First-principles data

Q: What does HISS give for O_i in amorphous InGaZnO<sub>4</sub> generated with a cooling rate of 270 K/ps (at a site where it rests at charge 0 as a peroxide ion, with O bonded to Zn at 2.01 Å, Zn at 2.05 Å, In at 2.34 Å, and O bonded to Zn at 2.06 Å, Ga at 2.14 Å, Fermi level at the conduction band minimum, against ½O2) (remark: a learned potential made the glass; not checked against measurements, and a related check on crystals missed; one site in one model; includes a lasting rearrangement of the glass)?
A: The E<sub>f</sub> (q = 0) is 0.76 eV.

Q: What does one-shot HSE06 on r2SCAN+rVV10 orbitals and geometries give for a free-standing (010) film of 6 cation layers cut from polar orthorhombic (Pca21) ZrO2 (polar axis c, 2×1 cell, bare, doped with 2 N for O and 1 O vacancy per 54 Å² cell, dopants in the second cation layer) (remark: not checked against measurements; the doped film is only metastable)?
A: The N solution energy E<sub>sol</sub> (NH<sub>3</sub> as source, H<sub>2</sub>O as by-product) is 2.418 eV per N.

Q: What does PBEsol give for the band of the bend of OH bonded to Hf and Si (the lower in wavenumber of 2 such; one mode per cell) at the reacting site after the step O-H* + HfCl4 → O-HfCl3* + HCl on α-quartz SiO<sub>2</sub>(10-10) covered with vicinal silanols at a density of 7.6 nm⁻² (1.3 nm² cell) (remark: such values missed their lab check in r2SCAN+rVV10; the product may have lower forms)?
A: The ω<sub>harm</sub> is 981 cm-1.

Task: estimate the LDA result for In+Gd co-substituted rocksalt AlN (cation-site fractions: 4.17% In, 4.17% Gd) (stress-free, one quasi-random Al44In2Gd2N48 cell) (remark: not checked against measurements).
Answer: cell length a 4.098 Å

Q: What does r2SCAN+rVV10//rev-vdW-DF2 give for the reaction Ni(PF3)3* → Ni(PF3)2* + PF3* on Ni/Si-terminated NiSi(010) (axes b < a < c) (remark: the same calculation in rev-vdW-DF2 missed its lab check; the surface itself rearranges)?
A: The activation energy (E<sub>a</sub>) relative to the adsorbed reactant state is 0.09 eV.

Task: estimate the r2SCAN on HSE06 geometries result for Ga incorporated on the Si sublattice complexed with a Si vacancy in zinc-blende Si<sub>0.5</sub>Ge<sub>0.5</sub> (an ordered alloy, charge 0, spin 1/2, about C1 symmetry, nucleus: Ge with 3 Si at 2.42 to 2.51 Å, 3.71 Å from the atom with the most spin) (remark: rough, as it's sensitive to the k-mesh; the isotropic part lacks core polarization).
Answer: a<sub>iso</sub>(⁷³Ge) -21.2 MHz and ⁷³Ge dipolar hyperfine constant T (A∥ = a<sub>iso</sub> + 2T) -1.45 MHz

Task: estimate the HSE06 result for Be at a substitutional site in diamond cubic Si in Fd-3m, no. 227 (charge -1, spin 1/2, about Cs symmetry, nucleus: Si with 4 Si at 2.36 to 2.37 Å, 3.91 Å from the atom with the most spin, mean of 2 alike) (remark: probably depends on the cell's size; the isotropic part lacks core polarization).
Answer: ²⁹Si isotropic hyperfine coupling constant -7.60 MHz and silicon-29 dipolar hyperfine coupling constant (A∥ − A<sub>iso</sub>)/2 -4.36 MHz

Q: What does PBEsol on HSE06 geometries give for Ir in an interstitial position in β-Si<sub>3</sub>N<sub>4</sub> (charge +2, spin 1/2, about Ci symmetry, nucleus: Ir with 6 N at 2.26 to 2.54 Å, part of the defect and with the most spin) (remark: transition-metal guests' couplings missed their lab check; much of the isotropic part may be the PAW potential's error; the PAW potential made test molecules' isotropic parts too large; the orbital term is left out, and may be large; the isotropic part lacks core polarization)?
A: The A<sub>iso</sub>(¹⁹³Ir) is 48.0 MHz.

Task: estimate the harmonic transition-state theory on optB88-vdW//rev-vdW-DF2 result for MoOCl<sub>4</sub>* → MoCl<sub>4</sub>* + O* on Mo<sub>3</sub>Si(110), Si-terminated, 3.0 N(CH<sub>3</sub>)<sub>2</sub> nm⁻² precoverage (1.35 nm² cell) (remark: the same calculation in rev-vdW-DF2 missed its lab check on clean surfaces' barriers; the barrier may be too high, as the path starts above the reactants' lowest state; the saddle has no imaginary mode on a rigid slab; the layer rearranges into a higher form than its reference, and a lower one may exist; may be too fast, as any rise to the separated fragments isn't counted).
Answer: log10 of the forward rate constant in s⁻¹ at 200 °C 7.8, log10 of the forward rate constant in s⁻¹ at 300 °C 8.7, log10 of the forward rate constant in s⁻¹ at 400 °C 9.4 and base-10 logarithm of the reaction probability per incident gas molecule at 300 °C, if not blocked by the layer 0.0

Q: What does PBEsol on r2SCAN+rVV10 geometries give for an unsupported (101) thin film of I41/amd anatase TiO<sub>2</sub> with a thickness of 6 metal-atom layers (2×1 cell, bare, doped with 1 Zn for Ti and 1 O vacancy per 39 Å² cell, dopants in the middle layers) (remark: not checked against measurements)?
A: The solution energy (taking up wurtzite ZnO and giving off rutile TiO2) is 1.747 eV per Zn and the magnitude of the doping-induced change in the vacuum-level step is 0.06 eV.

Task: estimate the HSE06 on r2SCAN geometries result for an O atom (bonded to 3 Ga; 1.94 Å from the defect) at an O vacancy with one H 2.9 Å away (charge -1; as H on metal; the missing O was bonded to 3 Ga; the metals nearest to the vacant site are Ga at 1.6 Å, Ga at 1.6 Å, Ga at 2.1 Å, Ga at 3.4 Å and Ga at 3.4 Å) in amorphous gallium-zinc oxide (5:1 Ga:Zn) (remark: such values missed their lab check; a learned potential made the glass; metals trap two of the electrons).
Answer: NQCC C_Q for ¹⁷O 4.10 MHz

Q: What does LAK on r2SCAN geometries give for a Zn atom (bonded to 4 O at 1.92 to 2.02 Å) (the higher in coupling of 2 such) in amorphous In-Zn oxide (In:Zn = 1:1) (defect-free, quenched sample 7) (remark: such values missed their lab check; a learned potential made the glass)?
A: The QCC C_Q for Zn-67 is 25.2 MHz.